Simulation summary

HSE06 ΔSCF on r²SCAN geometries gives a Ga atom (with a share of the trapped electrons; neighbours O at 1.90, 1.94 and 1.97 Å; nearest metal In at 2.71 Å; 1.58 Å from the defect) at an O vacancy holding one H (charge -1; as H on metal; the missing O was bonded to 1 In and 2 Ga; nearest metals Ga at 1.6 Å, In at 1.6 Å, Ga at 2.2 Å, In at 3.1 Å and Ga at 3.6 Å) in a-InGaZnO4 model prepared by cooling at 3 K/ps (remark: not checked against measurements; a learned potential made the glass; metals trap two of the electrons, and in HSE06 such forms are almost never as stable as charge +1; without the cell's charged background, about 0.2 eV higher per unit of positive charge) a core-level Ga 2p binding-energy shift (relative to its element's mean in the defect-free film) of -0.48 eV.
PBEsol ΔSCF on r²SCAN geometries gives the C-N pair (C_O–N_O) in beta-gallia (C2/m) (charge -1, on the O site with 3 Ga at 1.84 to 1.94 Å, atom: Ga with 1 C at 1.97 Å and 5 O at 1.97 to 2.25 Å, 2.0 Å from the defect) (remark: such values missed their lab check, which had only other elements) a core-level Ga 2p binding-energy shift (relative to the same site in the perfect crystal) of -0.84 eV and a core-level Ga 2p binding-energy shift (relative to the mean over Ga's sites in the perfect crystal) of -0.91 eV.